DFT results

aqueous [Hf(C6H4O2)2(OH)2]²⁻ ion, distorted octahedral, singlet, ligand bound by 4 phenolic O; ligand, in any protonation state: catecholate / B3LYP-D4/C-PCM with no outer waters / O-H bond length of the most positive H 0.966 Å / zero-point energy 514.3 kJ/mol / coordination number of Hf 6